Simulation summary

Crystal  Case  Functional  Remark  Result
bare Ta(110) surface  ordered monolayer of the sulfonic acid C10H5F17O3S (R-SO3H → RSO3* + ½ H2, R = 1H,1H,2H,2H-perfluorodecyl), 2.61 molecules per square nanometre, with 1 in the computational cell  optB88-vdW on rev-vdW-DF2 geometries  not checked against measurements  per-molecule reaction energy ΔEr (from the uncoated surface and gaseous reactant, ΔEr < 0 favorable) -3.67 eV
hydroxylated rutile SnO2(110), with 4.7 terminal OH and 4.7 bridging OH per nm²  ordered monolayer of the aminosilane C22H49NSi (O-H* + R-SiMe2(NMe2) → O-SiMe2R* + HNMe2, R = octadecyl), 2.33 molecules per square nanometre, with 1 in the computational cell  r2SCAN+rVV10 on rev-vdW-DF2 geometries  not checked against measurements; sensitive to the slab's thickness  per-molecule reaction energy ΔEr (from the uncoated surface and gaseous reactant, ΔEr < 0 favorable) -2.02 eV
bare Cu(100)  ordered monolayer of the alcohol C18H38O (R-OH → RO* + ½ H2, R = octadecyl), 4.51 molecules per nm², 2 per cell  optB88-vdW on rev-vdW-DF2 geometries  not checked against measurements  per-molecule reaction energy ΔEr (from the uncoated surface and gaseous reactant, ΔEr < 0 favorable) -2.56 eV
bare Ni(111) surface  ordered monolayer of the thiol C11H22S (R-SH → RS* + ½ H2, R = undec-10-enyl), 5.5 molecules per square nanometre, with 2 in the computational cell  optB88-vdW on rev-vdW-DF2 geometries  not checked against measurements  per-molecule reaction energy ΔEr (from the uncoated surface and gaseous reactant, ΔEr < 0 favorable) -2.83 eV
clean RuAl(110) surface  ordered monolayer of the carboxylic acid C12H25NO2 (R-COOH → RCOO* + ½ H2, R = 11-aminoundecyl), 5.32 molecules per square nanometre, with 2 in the computational cell  optB88-vdW on rev-vdW-DF2 geometries  not checked against measurements; r2SCAN+rVV10's magnetism here may be an artefact  per-molecule reaction energy ΔEr (from the uncoated surface and gaseous reactant, ΔEr < 0 favorable) -2.89 eV
bare Al(111) surface  ordered monolayer of the alkyne C6H10 (R-C≡CH → RCC* + ½ H2, R = butyl), 4.84 molecules per square nanometre, with 1 in the computational cell  optB88-vdW on rev-vdW-DF2 geometries  not checked against measurements; a thicker slab binds a little more weakly  per-molecule reaction energy ΔEr (from the uncoated surface and gaseous reactant, ΔEr < 0 favorable) -0.94 eV
bare Ru(0001) surface  ordered monolayer of the sulfonic acid C10H5F17O3S (R-SO3H → RSO3* + ½ H2, R = 1H,1H,2H,2H-perfluorodecyl), 2.65 molecules per square nanometre, with 1 in the computational cell  BEEF-vdW on rev-vdW-DF2 geometries  not checked against measurements  per-molecule reaction energy ΔEr (from the uncoated surface and gaseous reactant, ΔEr < 0 favorable) -2.18 eV; substrate workfunction (WF) before SAM deposition 5.24 eV
bare Rh(111) surface  ordered monolayer of the phosphonic acid C11H25O4P (R-PO(OH)2 → RPO3H* + ½ H2, R = 11-hydroxyundecyl), 4.6 molecules per square nanometre, with 2 in the computational cell  BEEF-vdW on rev-vdW-DF2 geometries  not checked against measurements  per-molecule reaction energy ΔEr (from the uncoated surface and gaseous reactant, ΔEr < 0 favorable) -1.75 eV; substrate workfunction (WF) before SAM deposition 5.36 eV
bare tetragonal SrTiO3(001), SrO-ended  ordered monolayer of the sulfonic acid C4H10O3S (R-SO3H → RSO3* + H*, R = butyl, H* on a surface anion), 3.3 molecules per square nanometre, with 1 in the computational cell  r2SCAN+rVV10 on rev-vdW-DF2 geometries  not checked against measurements  per-molecule reaction energy ΔEr (from the uncoated surface and gaseous reactant, ΔEr < 0 favorable) -3.38 eV
bare (1-102)-oriented α-Al2O3 substrate  ordered monolayer of C6H6O (R-OH → RO* + H*, R = phenyl, H* on a surface anion), 2.74 molecules per square nanometre, with 2 in the computational cell  optB88-vdW on rev-vdW-DF2 geometries  not checked against measurements  per-molecule reaction energy ΔEr (from the uncoated surface and gaseous reactant, ΔEr < 0 favorable) -2.33 eV
bare ZrN(100)  ordered monolayer of the thiol C8H18S (R-SH → RS* + ½ H2, R = octyl), 3.82 molecules per nm², 2 per cell  rev-vdW-DF2  not checked against measurements  per-molecule reaction energy ΔEr (from the uncoated surface and gaseous reactant, ΔEr < 0 favorable) -2.50 eV; SAM formation energy per area vs the unfunctionalized surface and gas-phase precursor (favorable when negative) -9.6 eV/nm²; substrate workfunction (WF) before SAM deposition 2.73 eV
clean h-La2O3(0001) surface  ordered monolayer of the carboxylic acid C7H6O2 (R-COOH → RCOO* + H*, R = phenyl, H* on a surface anion), 3.74 molecules per square nanometre, with 2 in the computational cell  rev-vdW-DF2  not checked against measurements; includes a rearrangement of the surface  per-molecule reaction energy ΔEr (from the uncoated surface and gaseous reactant, ΔEr < 0 favorable) -2.16 eV; SAM formation energy per area vs the unfunctionalized surface and gas-phase precursor (favorable when negative) -8.1 eV/nm²
clean (001) surface of monoclinic ZrO2  ordered monolayer of the amine C8H19N (R-NH2 → RNH2*, R = octyl), 3.73 molecules per square nanometre, with 1 in the computational cell  optB88-vdW on rev-vdW-DF2 geometries  not checked against measurements; the surface may rebuild to a lower form  per-molecule reaction energy ΔEr (from the uncoated surface and gaseous reactant, ΔEr < 0 favorable) -2.35 eV
bare Nb(110) surface  ordered monolayer of the phosphonic acid C6H7O3P (R-PO(OH)2 → RPO3H* + ½ H2, R = phenyl), 3.72 molecules per square nanometre, with 2 in the computational cell  r2SCAN+rVV10 on rev-vdW-DF2 geometries  not checked against measurements; a ring has leant over, and binds through its carbons; a proton has passed between the heads, so the equation gives their average form  per-molecule reaction energy ΔEr (from the uncoated surface and gaseous reactant, ΔEr < 0 favorable) -4.12 eV
bare Ir(111) surface  ordered monolayer of the alcohol C8H18O (R-OH → RO* + ½ H2, R = octyl), 5.24 molecules per square nanometre, with 1 in the computational cell  optB88-vdW on rev-vdW-DF2 geometries  not checked against measurements; a thicker slab probably binds a little more strongly  per-molecule reaction energy ΔEr (from the uncoated surface and gaseous reactant, ΔEr < 0 favorable) -0.88 eV
bare CoSi2(111), ending in a Si-Co-Si trilayer  ordered monolayer of the amine C12H27N (R-NH2 → RNH2*, R = dodecyl), 5.47 molecules per square nanometre, with 2 in the computational cell  optB88-vdW on rev-vdW-DF2 geometries  not checked against measurements; not every molecule is bonded to the surface  per-molecule reaction energy ΔEr (from the uncoated surface and gaseous reactant, ΔEr < 0 favorable) -1.38 eV
bare MgO(100)  ordered monolayer of the phosphonic acid C12H27O3P (R-PO(OH)2 → RPO3H* + H*, R = dodecyl, H* on a surface anion), 4.55 molecules per nm², 2 per cell  BEEF-vdW on rev-vdW-DF2 geometries  not checked against measurements; protons moved, so the layer isn't quite the equation's product; the molecules pull a cation off the surface, and may etch it  per-molecule reaction energy ΔEr (from the uncoated surface and gaseous reactant, ΔEr < 0 favorable) -2.89 eV
bare Ag(111) surface  ordered monolayer of the phosphonic acid C11H25O3P (R-PO(OH)2 → RPO3H* + ½ H2, R = undecyl), 3.47 molecules per square nanometre, with 1 in the computational cell  BEEF-vdW on rev-vdW-DF2 geometries  not checked against measurements  per-molecule reaction energy ΔEr (from the uncoated surface and gaseous reactant, ΔEr < 0 favorable) -1.40 eV; substrate workfunction (WF) before SAM deposition 4.68 eV
bare W2N(001) crystallizing in the tetragonal β-Mo2N type  ordered monolayer of the thiol C6H6S (R-SH → RS* + ½ H2, R = phenyl), 3.64 molecules per square nanometre, with 2 in the computational cell  r2SCAN+rVV10 on rev-vdW-DF2 geometries  not checked against measurements; the uncoated surface has a lower, rebuilt form; a ring has leant over, and binds through its carbons  per-molecule reaction energy ΔEr (from the uncoated surface and gaseous reactant, ΔEr < 0 favorable) -2.94 eV
bare θ-TaN(0001), ending in Ta  ordered monolayer of the thiol C6H6S (R-SH → RS* + ½ H2, R = phenyl), 3.84 molecules per square nanometre, with 2 in the computational cell  r2SCAN+rVV10 on rev-vdW-DF2 geometries  not checked against measurements; the uncoated surface has a lower, rebuilt form; a ring has leant over, and binds through its carbons  per-molecule reaction energy ΔEr (from the uncoated surface and gaseous reactant, ΔEr < 0 favorable) -4.14 eV
bare rutile TiO2(110)  ordered monolayer of the amine C4H11N (R-NH2 → RNH2*, R = butyl), 3.49 molecules per nm², 2 per cell  BEEF-vdW on rev-vdW-DF2 geometries  not checked against measurements; sensitive to the slab's thickness  per-molecule reaction energy ΔEr (from the uncoated surface and gaseous reactant, ΔEr < 0 favorable) -1.00 eV
bare AlN(10-10)  ordered monolayer of the phosphonic acid C4H11O3P (R-PO(OH)2 → RPO3H* + H*, R = butyl, H* on a surface anion), 2.59 molecules per nm², 2 per cell  rev-vdW-DF2  not checked against measurements; protons moved, so the layer isn't quite the equation's product  per-molecule reaction energy ΔEr (from the uncoated surface and gaseous reactant, ΔEr < 0 favorable) -6.73 eV; SAM formation energy per area vs the unfunctionalized surface and gas-phase precursor (favorable when negative) -17.4 eV/nm²
4H-SiC(0001), with one OH on each top Si atom  ordered monolayer of the aminosilane C10H16F9NSi (O-H* + R-SiMe2(NMe2) → O-SiMe2R* + HNMe2, R = 1H,1H,2H,2H-perfluorohexyl), 2.04 molecules per square nanometre, with 1 in the computational cell  rev-vdW-DF2  not checked against measurements; on the hexagonally stacked one of this polytype's two terraces  per-molecule reaction energy ΔEr (from the uncoated surface and gaseous reactant, ΔEr < 0 favorable) -0.76 eV; SAM formation energy per area vs the unfunctionalized surface and gas-phase precursor (favorable when negative) -1.5 eV/nm²
clean GaN(10-10) surface  ordered monolayer of the amine C10H6F17N (R-NH2 → RNH2*, R = 1H,1H,2H,2H-perfluorodecyl), 3.04 molecules per square nanometre, with 1 in the computational cell  rev-vdW-DF2  not checked against measurements; protons moved, so the layer isn't quite the equation's product  per-molecule reaction energy ΔEr (from the uncoated surface and gaseous reactant, ΔEr < 0 favorable) -2.75 eV; SAM formation energy per area vs the unfunctionalized surface and gas-phase precursor (favorable when negative) -8.4 eV/nm²
Si(111), with one OH on each top Si atom  ordered monolayer of the aminosilane C12H29NSi (O-H* + R-SiMe2(NMe2) → O-SiMe2R* + HNMe2, R = octyl), 2.61 molecules per square nanometre, with 1 in the computational cell  rev-vdW-DF2  not checked against measurements  per-molecule reaction energy ΔEr (from the uncoated surface and gaseous reactant, ΔEr < 0 favorable) -1.26 eV; SAM formation energy per area vs the unfunctionalized surface and gas-phase precursor (favorable when negative) -3.3 eV/nm²
clean β-Ga2O3(010)  ordered monolayer of the thiol C12H26S (R-SH → RS* + H*, R = dodecyl, H* on a surface anion), 4.37 molecules per square nanometre, with 3 in the computational cell  BEEF-vdW on rev-vdW-DF2 geometries  not checked against measurements; the uncoated surface has a lower, rebuilt form; includes a rearrangement of the surface  per-molecule reaction energy ΔEr (from the uncoated surface and gaseous reactant, ΔEr < 0 favorable) -2.40 eV
clean β-Mo2N(001)  ordered monolayer of the amine C18H39N (R-NH2 → RNH2*, R = octadecyl), 3.69 molecules per square nanometre, with 2 in the computational cell  rev-vdW-DF2  not checked against measurements; r2SCAN+rVV10's magnetism here may be an artefact; the uncoated surface has a lower, rebuilt form  per-molecule reaction energy ΔEr (from the uncoated surface and gaseous reactant, ΔEr < 0 favorable) -2.63 eV; SAM formation energy per area vs the unfunctionalized surface and gas-phase precursor (favorable when negative) -9.7 eV/nm²